| Formula | Space group | Case | Functional | Remark | Result |
|---|---|---|---|---|---|
| CsKH2F4 | I422 | +2.4% biaxial strain parallel to (001) | GGA-PBEsol | - | volume 17 Å³/atom |
| InGa3S4 | P3m1 | - | PBE+D3(BJ) | - | volume 22 Å³/atom |
| CaMn4O8 | R-3m | - | GGA-PBE | - | density of states within about 0.4 eV of the Fermi level 0.382 states/eV per atom; spin polarisation near the Fermi level -98.36 %; largest spin moment on one atom 2.397 μB |
| TaSe2 (tantalum(IV) selenide) | - | ultrathin sheet | DFT-LDA | - | work function 4.9 eV |
| K2NaCl3 | P-3m1 | -2.4% biaxial strain in the (0001) plane | r2SCAN+D3(BJ) | - | energy relative to the unstrained cell 3.892 meV/atom; mean in-plane stress, positive in tension -0.834 GPa |
| CoCu | C2/m | - | GGA-PBEsol | - | theoretical band gap 0.0 eV |
| TiTa2NbN4 | R3m | under 6 GPa | r²SCAN | - | density of states within about 0.2 eV of the Fermi level 0.409 states/eV per atom |
| WS2 (tungsten(IV) sulfide) | P63/mmc | lattice fixed to that of WSe2 | DFT-LDA | - | elastic constant C33 7.57 GPa; elastic constant C44 10.66 GPa; Poisson's ratio (Hill average) 0.133 |
| Rb4AgFeF8 | C2/m | -1% axial strain in the [010] direction | SevenNet-l3i5 (machine-learned potential) | not the ground state | energy relative to the unstrained cell 0.406 meV/atom; uniaxial stress, positive in tension -0.669 GPa |
| SrMg2As2 | P-3m1 | - | r²SCAN | - | energy of formation -1.2 eV/atom |
| LaPtSb | P-6m2 | - | PET-MAD-S 1.6 (machine-learned potential) | - | lowest optical phonon at the zone centre (negative if imaginary) 34.68 cm⁻¹ |
| Rb2NaSbCl6 | Fm-3m | - | optB88-vdW | - | hole mass (harmonic mean over directions) 2.173 m_e |
| MnGa2SiO6 | P-6m2 | - | GGA-PBEsol | - | net moment 0.4 μB/atom |
| LaSi2 (lanthanum disilicide) | P6/mmm | - | GGA-PBE | doubtful | mean Fermi velocity 5.319 10⁵ m/s |
| YSc2In2N5 | Imm2 | +2% biaxial strain in the (001) plane | MACE-MPA-0 (machine-learned potential) | - | volume 13 Å³/atom |
| CrZrO3 | Pnma | - | HSEsol | not the ground state | net moment 0.8 μB/atom |
| CdSeO4 (cadmium selenate) | Cmcm | uniaxial ε_[100] = +2.25%, ε⊥ = 0 | SevenNet-l3i5 (machine-learned potential) | - | energy relative to the unstrained cell 2.676 meV/atom; uniaxial stress, positive in tension 2.410 GPa |
| Cu2ScAlO4 | P-3m1 | - | MACE-MPA-0 (machine-learned potential) | without LO-TO splitting | top optical phonon 727 cm-1 |
| Sc2MnFeO6 | Fm-3m | - | r²SCAN | doubtful: it includes the strain energy of another functional's geometry | energy of formation -2.3 eV/atom |
| Zr2Nb3N5 | P-6m2 | on the lattice of Ti2Nb3N5 | GGA-PBE | - | theoretical band gap 0.0 eV |
| Mn3IrN | P-4m2 | -2.4% uniaxial strain along [100], other dimensions held | SevenNet-l3i5 (machine-learned potential) | doubtful | energy relative to the unstrained cell 6.389 meV/atom; uniaxial stress, positive in tension -7.031 GPa |
| SrMgHfZrO6 | Pmm2 | at 2 GPa | GGA-PBEsol | - | lattice constant a 5.753 Å; lattice constant b 5.758 Å; lattice constant c 4.167 Å; density 5.746 g/cm³; mean distance to the nearest neighbour 2.077 Å; shortest distance from Mg to its first shell of neighbours 2.076 Å |
| ordered Ga1.5Al0.5O3 | Cm | uniaxial ε_[010] = +1.6%, ε⊥ = 0 | GGA-PBE | - | mean electron mass 0.26 m_e |
| ordered Ge0.75Si0.25 | P3m1 | - | HSE | - | theoretical smallest direct gap 0.620 eV |
| Mn2PtPdNi4 | Pmmm | - | GGA-PBEsol | - | density of states within about 0.2 eV of the Fermi level 1.020 states/eV per atom; spin polarisation near the Fermi level 10.09 %; largest spin moment on one atom 3.304 μB |
| Na2SnMoO6 | R-3 | - | GGA-PBEsol | - | elastic constant C13 88.21 GPa; elastic constant C33 221.6 GPa; elastic constant C44 24.00 GPa |
| NaS (disodium disulfide) | Pm-3m | - | TPSS | - | density of states within about 0.2 eV of the Fermi level 0.881 states/eV per atom; mean Fermi velocity 5.049 10⁵ m/s |
| Ti3NbSi8 | Amm2 | - | r²SCAN | - | energy of formation -0.5 eV/atom |
| rorisite (CaFCl) | P4/nmm | +3.6% biaxial strain in the (100) plane, other dimensions held | revPBE | - | mean electron mass 0.83 m_e |
| MoSSe | P-3m1 | - | optB88-vdW | - | energy of formation -0.8 eV/atom |
| monoclinic Ba2BiTaO6 | - | - | GGA-PBEsol | - | bulk modulus 134 GPa |
| ScGa3O6 | Cm | - | HSE | - | theoretical smallest direct gap 4.573 eV |